Ga$_2$TeS$_4$ [C2/m, No. 12] was studied in rev-vdW-DF2 (remark: doubtful: the cell and its end members may not have kept one structure), where its E$_{mix}$ (ref. Ga$_2$Te$_5$ and Ga$_2$S$_5$, both C2/m) equals -125.5 meV/atom.